Calculated properties

| Compound | System | Functional | Result |
|---|---|---|---|
| [Ge(C2H2O3)(OH)4]²⁻ dianion in the aqueous phase | octahedral, singlet, ligand bound by 1 alcohol O and 1 carboxyl O; ligand, in any protonation state: glycolate | ωB97M-V/SMD//B3LYP-D4 with no outer waters | q_IAO(Ge) 1.64 e; intrinsic atomic orbital charge on the glycolate ligand -1.32 e; mean IAO partial charge on the OH ligands -0.58 e; net atomic charge of the most positive H from IAO population analysis 0.381 e |
| aqueous [GeCl2(OH)]⁻ | trigonal pyramidal, singlet | ωB97M-V/SMD//B3LYP-D4 with no outer waters | q_IAO(Ge) 0.61 e; mean IAO partial charge on the Cl ligands -0.54 e; sum of IAO atomic charges over the OH ligand -0.53 e; net atomic charge of the most positive H from IAO population analysis 0.381 e |